- IrAl in Pm-3m, No. 221, slip by 1/2[1-11] on the (110) plane: r²SCAN (remark: not checked against measurements) maximum restoring stress, relaxation along the plane normal only 11.40 GPa, γ-surface energy at the full slip vector, atoms relaxed only perpendicular to the slip plane 1445 mJ/m²